According to PBE+D3(BJ), 1T-HfSe$_{2}$ (-1.6% strain applied along the [11-20] axis) has an average lateral strain of 0.272 %.